First-principles data

tetragonal MgZnSiAl2 (I4mm) by r²SCAN -> formation enthalpy 0.01 eV atom⁻¹
orthorhombic ordered Mg0.5Cd0.5Te (Pmn2_1) by SevenNet-0+D3(BJ) (machine-learned potential) -> E − E(Pmc21 ordering) -0.403 meV/atom
tetragonal Co2Ag (I4/mcm) by EAM (force field) (remark: without LO-TO splitting) -> top zone-centre optical mode 296 cm⁻¹
monoclinic PdSBr (C2/m), biaxial ε_∥ = +1.5%, (001) plane by GW (G₀W₀@PBE) -> calculated E_g 1.36 eV
orthorhombic europium diselenide (Immm) by PBEsol+SOC -> D(E) averaged from about 0.2 eV below to about 0.2 eV above E_F 1.049 states/eV per atom, maximum local spin moment 6.242 μ_B, maximum on-site orbital magnetic moment (absolute value) 0.636 μ_B, relative total energy (P4/nmm phase taken as zero) 127.0 meV/atom
Ca4Hf3O10 (I4/mmm) by r²SCAN -> D_calc 6.102 g/cm³, average nearest-neighbor distance 2.146 Å, cell length a 4.063 Å, lattice constant c 28.21 Å, average distance from the Ca site to the atoms in its nearest-neighbour shell 2.804 Å
trigonal ordered In0.5Al0.5As (P3m1), biaxial ε_∥ = -1%, (11-20) plane by GGA-PBEsol -> wavenumber of the lowest-lying optical phonon at the Brillouin zone centre (negative if imaginary) 48.34 cm⁻¹
monoclinic ordered CdAl1.5Ga0.5Te4 (C2) by HSE06 -> calculated smallest valence-to-conduction band gap at the same k-point 2.417 eV
tetragonal Ti3Mo5 (P4/mmm), biaxial ε_∥ = -1.2%, (110) plane by GGA-PBEsol -> volume per atom 15.1 A^3/atom
trigonal WMo2SnSe8 (P3m1) by rVV10 -> volume per atom 22.6 A^3/atom
orthorhombic VFeCoNi (Pmmm) by LDA (remark: without LO-TO splitting) -> top zone-centre optical mode 296 cm⁻¹
orthorhombic germanium tetrahydride (Pmma) by mTASK -> optical reflectivity at a wavelength of 589 nm 68.58 %, absorption index k at 589 nm 1.121, index of refraction n for 193 nm light 1.453, absorption index k at 193 nm 0.594
Cs2Cu2HfSe4 (C2) by GGA-PBEsol (remark: doubtful: it relaxed to a cell whose proportions differ from the given one's by over 8%) -> volume per atom 27.4 A^3/atom
orthorhombic lead scandium tantalum oxide (Pmm2) by GGA-PBEsol -> volume per atom 13.6 A^3/atom
monoclinic TaW7 (C2/m) by GGA-PBEsol -> D(E) averaged from about 0.2 eV below to about 0.2 eV above E_F 0.390 states/eV per atom, shear modulus (VRH average) 146.9 GPa, polycrystalline Young's modulus (Hill) 380.4 GPa, relative total energy (Immm phase taken as zero) -0.47 meV/atom, Voigt-Reuss-Hill Poisson ratio ν_VRH 0.294, polycrystalline longitudinal elastic wave velocity v_l 5.129 km s⁻¹
triclinic C10H8BF2N2 (P-1) by rVV10 -> D_calc 1.559 g/cm³, average nearest-neighbor distance 1.182 Å, cell length a 6.728 Å, b-axis lattice constant 8.237 Å, lattice constant c 8.255 Å, average distance from the F site to the atoms in its nearest-neighbour shell 1.422 Å